| compound | case | method | remark | molybdenum 3d5/2 electron binding energy below the Fermi level after calibration against a single experimental peak [eV] | Mo 3d5/2 binding energy shift relative to the substrate peak [eV] |
|---|---|---|---|---|---|
| Mo(110)-(2×1)-O (θ = 1/2, 3-fold hollow sites) | surface Mo atom (bonded to 2 O and 10 Mo, and to F of the adsorbate; 1.1 Å below the adsorbate-free surface's top heavy atom; one of 3 alike) beside reacted SF6 (split into F3S (on O) and 3 × F (on Mo)), θ = 0.89 nm⁻² | RPBE ΔSCF on r²SCAN+rVV10 geometries | its lab check passed, but had no case like this; other products may be lower | 228.42 | 0.52 |